Computed values

tetragonal intermetallic Mg4ZrPt15 (space group P4/mmm, #123) / DFT (r2SCAN) / average volume per atom: 15.4 Å³ per atom